First-principles data

Within PBEsol, Na₂ZnSiSe₄ (I-4, tetragonal) is found to have a volume of 25.1 Å³ per atom.